Calculated properties

Task: estimate the HSE06-D3(BJ)//r2SCAN+rVV10 result for the etch step (*O)SiF3 + Cl(g) → *O• + SiClF3(g) (Cl• breaking the last Si-O back bond, from the Si side; once the site has reacted with 2 HF) on α-cristobalite SiO2(101) with 4.9 × 10¹⁴ F atoms per cm² (1.63 nm^2 surface supercell) (remark: not checked against measurements; without the halogen atom's spin-orbit coupling).
Answer: adsorption energy of the unreacted molecule (negative = exothermic) -0.17 eV, overall reaction energy, separated reactants to separated products 1.35 eV and reaction energy from the separated reactants to the adsorbed products, before desorption 0.97 eV

Task: estimate the HSE06-D3(BJ)//r2SCAN+rVV10 result for the etch step (*Si)2(*SiF)SiF + CF3(g) → (*Si)(*SiF)SiF(CF3) + *Si• (CF3• breaking the Si-Si back bond) on Si(100)-2×1 with the dangling bond of every dimer atom saturated by one F (supercell cross-section 1.18 nm²) (remark: not checked against measurements).
Answer: adsorption energy of the pre-reaction complex (negative if exothermic) -0.16 eV and E_rxn (product minus isolated reactants) -0.45 eV

Task: estimate the RPBE//r2SCAN+rVV10 result for the reaction O-H* + ZnEt2 → O-ZnEt* + C2H6 (first ligand exchange) on mixed OH- and H-terminated Ge(100)-(2×1), one of each on every dimer, OH all on one side of the dimer row (periodic surface cell, 1.28 nm²) (remark: not checked against measurements).
Answer: precursor-state adsorption energy before reaction (negative = bound) 0.43 eV, reaction energy ΔE, separated reactants → separated products -0.84 eV, reaction energy from separated reactants to adsorbed products, before desorption -0.67 eV and energy required to desorb the gaseous product -0.17 eV